With HSE06, we obtain for a-Ta-Si-Al-Sr-O (cation ratio Ta:Si:Al:Sr = 40:35:19:6) (remark: a learned potential made the glass) a computed gap with tail states of 5.113 eV.
Calculations on a-Ti-Ta-O (cation ratio Ti:Ta = 58:42) with r2SCAN+rVV10 (remark: a learned potential made the glass) yield a harmonic lattice specific heat C$_{V}$ at 100 K of 0.162 J/(g K), a harmonic lattice specific heat C$_{V}$ at 150 K of 0.253 J/(g K), a harmonic lattice specific heat C$_{V}$ at 200 K of 0.325 J/(g K), a harmonic lattice specific heat C$_{V}$ at 250 K of 0.379 J/(g K), a harmonic lattice specific heat C$_{V}$ at 300 K of 0.420 J/(g K) and a harmonic lattice specific heat C$_{V}$ at 400 K of 0.474 J/(g K).
Calculations on Fe-B-W amorphous alloy (14 at.% B and 7 at.% W, balance Fe) with r²SCAN (remark: a learned potential made the glass; this method failed its lab check) yield a lattice component of the thermal conductivity at 300 K of 0.81 W/m-K.
With HSE06, we obtain for a substitutional S impurity at the N site in a-Si$_{2}$N$_{2}$O (remark: this method failed its lab check in oxides; a learned potential made the glass) a σ[ε(+1/0)] over sites, level referenced to the VBM of 0.27 eV, a σ[ε(0/-1)] over sites, level referenced to the VBM of 0.78 eV and a σ[ε(+1/-1)] over sites, level referenced to the VBM of 0.34 eV.
With r²SCAN, we obtain for amorphous Zr45La23Ta18Hf14 oxide (remark: a learned potential made the glass) an ε$_{s}$ of 21.774.
With r2SCAN+rVV10, we obtain for a-Hf-Si-Nb-O (cation ratio Hf:Si:Nb = 50:40:10) (remark: a learned potential made the glass) a Cahill minimum lattice thermal conductivity at 300 K of 0.90 W/m-K, a high-T Cahill-Watson-Pohl minimum thermal conductivity of 1.0 W/m-K, a longitudinal sound velocity of 4.82 km s⁻¹ and a shear wave speed of 2.62 km s⁻¹.
With r2SCAN+rVV10, we obtain for a-Si-Mg-O (cation ratio Si:Mg = 58:42) (remark: a learned potential made the glass) a Cahill minimum lattice thermal conductivity at 300 K of 1.2 W/m-K, a high-T Cahill-Watson-Pohl minimum thermal conductivity of 1.4 W/m-K, a longitudinal sound velocity of 6.59 km s⁻¹ and a shear wave speed of 3.67 km s⁻¹.
Calculations on a substitutional Os impurity at the Ta site in a-Ta$_{2}$O$_{5}$ (mean of the individual site values) with HSE06 (remark: this method failed its lab check; a learned potential made the glass) yield a trap level E$_{t}$ − E$_{v}$ (0/+) of 2.18 eV, a donor ionization energy (0/+) of 2.71 eV, an acceptor ionization energy (-/0) of 3.09 eV, a trap depth E$_{c}$ − E$_{t}$ (-/0) of 1.80 eV, a trap level E$_{t}$ − E$_{v}$ (2-/-) of 3.70 eV and a trap depth E$_{c}$ − E$_{t}$ (2-/-) of 1.19 eV.
Calculations on a-Hf-Al-Mg-O (cation ratio Hf:Al:Mg = 57:23:20) with r2SCAN+rVV10 (remark: a learned potential made the glass) yield an average Born effective charge of Al of 2.91 e, an average Born effective charge of Hf of 4.76 e, an average Born effective charge of Mg of 2.15 e and an average Born effective charge of O of -2.27 e.
Calculations on a-IGO (In:Ga = 61:39) with r2SCAN+rVV10 (remark: a learned potential made the glass) yield an ion-clamped dielectric constant of 4.20 and an ε(0) of 16.0.
With r2SCAN+rVV10, we obtain for a-Hf-La-Al-O (cation ratio Hf:La:Al = 52:40:8) (remark: a learned potential made the glass) a material density of 7.506 g/cc, an E-modulus of 112.181 GPa, a ⟨CN_cation⟩ of 6.314, an average bond distance of 2.249 Å and a formation energy E$_{f}$ of -3.725 eV/atom.
With HSE06, we obtain for Tl on Al's site in amorphous Al2O3 (remark: this method missed its lab check; a learned potential made the glass; only 2 of 6 sites gave a value) a σ of the vertical level E − E$_{V}$ over sites, q = +1 → 0 of 0.03 eV.